Calculated properties

With DFT-r2SCAN, we obtain for SrEu(SO3)2 [Pm, #6] a theoretical band-gap energy of 1.00 eV.